Computed values

crystal	system	functional	remark	transition level above valence band of 4H-SiC (+1/-1) [eV]
H at an interstitial site near the interface between (11-20)-oriented 4H-SiC and its SiO2 overlayer	bonded to 1 C + 1 Si at q = +1 and to 4 Si at q = -1, 4H-SiC, 6.8 Å from interface 1	r2SCAN	one site in one model; its depth differs with its charge; the same calculation in HSE06 missed its lab check	1.40